First-principles data

SiH(CH3)3* → Si(CH3)3* + H* on Mo(110) precovered with 5.3 I/nm², 1.12 nm² cell by r2SCAN+rVV10//rev-vdW-DF2 (remark: the same calculation in rev-vdW-DF2 missed its lab check on clean surfaces' barriers; any barrier to entering the layer is left out) => transition-state energy relative to the gas-phase reactant 0.13 eV